Calculated properties

* LiYS₂(001) slab (No. 141), 11.0 Å film: DFT (r2SCAN) specific surface energy 0.5 J m-2
* Pd5Au2Zn2 (C2/m), (010) surface, 4.0 Å film: DFT-PBEsol specific surface energy 1.7 J m-2
* MnAu₂Ag₆(100) slab (No. 12), 11.7 Å film: DFT-PBEsol specific surface energy 1.2 J m-2
* Mg2Cd3S2Se3 (Cm), (010) surface, 6.3 Å film: MS-B86bl (remark: doubtful: it includes the strain energy of another functional's geometry) specific surface energy 0.4 J m-2
* MgHg2ZnS4 (R3m), (11-20) surface, 10.1 Å film: hybrid DFT (HSE06) specific surface energy 0.3 J m-2
* Ga₃AlP₃Sb(112̄0) slab (No. 160), 7.9 Å film: MACE-MPA-0 (machine-learned potential) specific surface energy 0.6 J m-2
* TaPd (P4/nmm), (100) surface, 8.2 Å film: WC (remark: doubtful: it includes the strain energy of another functional's geometry) specific surface energy 2.9 J m-2
* GdP (Fm-3m), (001) surface, 11.3 Å film: DFT-PBEsol specific surface energy 0.8 J m-2